Calculated properties

[PBEsol ΔSCF on r2SCAN+rVV10 geometries] bare Co(0001) slab, surface Co atom (bonded to 9 Co, and to O of the adsorbate; 0.2 Å above the adsorbate-free surface's top heavy atom) beside intact adsorbed HCOOH, coverage 1.19 × 10¹⁴ cm⁻² (remark: its calibration, in a metal, may not carry over; about the mean of a spin-split line): cobalt 2p3/2 electron binding energy below the Fermi level after calibration against a single experimental peak = 778.22 eV
[transition-state theory on rev-vdW-DF2//r2SCAN+rVV10] bare cubic TaN(100), distorted, H2 adsorbed, 1.54 nm² cell, gas at 10 Pa (remark: not checked against measurements; a structure isn't fully relaxed; its electronic state is in doubt; the ideal slab's distortion is peculiar to this cell): log10 θeq of the intact molecule at 250 °C, neglecting reactions = -9.4
[r²SCAN] amorphous In-Ga-Zn-O (In:Ga:Zn = 3:1:1), In atom (bonded to 5 O; 3.61 Å from the defect) at an O vacancy holding one H (charge +1; as H on metal; the missing O was bonded to 2 In, 1 Ga and 1 Zn; nearest metals Ga at 1.9 Å, In at 2.4 Å, In at 2.5 Å, Zn at 2.6 Å and In at 3.4 Å) (remark: such values missed their lab check, which had only other elements; a learned potential made the glass): nuclear quadrupole interaction constant C_Q(¹¹⁵In) = 155 MHz, quadrupole asymmetry parameter η = 0.77
[scalar-relativistic CCSD(T)] free pair of neutral antimony and platinum atoms, pair energy minus the sum of the isolated-atom energies, lowest state found (remark: not checked against measurements; lacks spin-orbit coupling, which matters here): two-body interaction energy at 1.2 Å separation = 134.6 eV, two-body interaction energy at 1.3 Å separation = 85.87 eV, two-body interaction energy at 1.4 Å separation = 54.19 eV, two-body interaction energy at 1.5 Å separation = 33.06 eV, two-body interaction energy at 1.6 Å separation = 19.35 eV, two-body interaction energy at 1.8 Å separation = 4.790 eV
[harmonic transition-state theory on RPBE//rev-vdW-DF2] reaction N2H4* → 2 NH2* on Ru(0001) precovered with 1.3 PhEt per nm², 1.59 nm² cell, PhEt: ethylbenzene (remark: any barrier to entering the layer is left out): log10 of the unblocked reaction probability per gas-surface encounter at 300 °C (no blocking by the layer) = -3.6
[r2SCAN+rVV10] a 4-layer stack of MoSe2 in AbA BcB CaC AcA stacking, sites lettered from the bottom, anions in capitals (remark: not checked against measurements): calculated Eg = 1.12 eV
[rev-vdW-DF2//r2SCAN+rVV10] Mo(110) (clean surface), reaction MoCl5 → MoCl4* + Cl* at a full inhibitor layer of butyl(dimethylamino)dimethylsilane (bound by SiMe2(nBu)(NMe2) → SiC8H20N* + ½ H2; 2.0 per nm²), surface cell area 1.54 nm² (remark: not checked against measurements; other bonds change too; the inhibitors move aside, over an unknown barrier): energy change of reaction from isolated reactants to adsorbed products = -5.98 eV
[transition-state theory on optB88-vdW//r2SCAN+rVV10] Cu2O(100) with a bridging OH density of 5.6 nm⁻², as a model of the native oxide on Cu, reaction O-H* + MoCl5 → O-MoCl4* + HCl at a full inhibitor layer of bis(dimethylamino)dimethylsilane (bound by SiMe2(NMe2)2 + H* → SiC4H12N* + C2H7N; 1.4 per nm²), 1.43 nm² surface unit cell, gas-phase pressure of 10 Pa (remark: not checked against measurements; an unconfirmed saddle; with estimated vibrations): lg(r_net / s⁻¹) per site, competing pathways excluded, T = 250 °C = 4.1, lg(r_net / s⁻¹) per site, competing pathways excluded, T = 400 °C = 4.1, lg(r_net / s⁻¹) per site, competing pathways excluded, T = 550 °C = 4.0
[scalar-relativistic r2SCAN] free pair of neutral cesium and osmium atoms, lowest-lying electronic state obtained: energy spacing of the two most stable electronic configurations identified at an interatomic distance of 2.4 Å = 0.21 eV, energy spacing of the two most stable electronic configurations identified at an interatomic distance of 2.6 Å = 0.22 eV
[ωB97M-V//r2SCAN+rVV10] Mo(CO)6-treated amorphous Ta2O5 (4.7 OH/nm², Mo(CO)5 adsorbed, CO released), H2 adsorbed, surface cell area 1.27 nm² (remark: not checked against measurements; one patch of a glass that a learned potential made; the slab has a lower form): E_ads of the molecule (negative = bound) = -0.18 eV
[PBE0-D3(BJ)//ωB97X-D3(BJ)] gas-phase dissociative electron attachment e⁻ + TiCpCl2 → TiCpCl + Cl⁻ (remark: not checked against measurements): reaction threshold energy from thermochemistry at 0 K = 0.89 eV
[r2SCAN-D4//PBE0-D3(BJ)] gas-phase reaction AlEtCl2 → AlCl2 + Et (remark: not checked against measurements): DH_298 (bond dissociation enthalpy) = 296.3 kJ mol⁻¹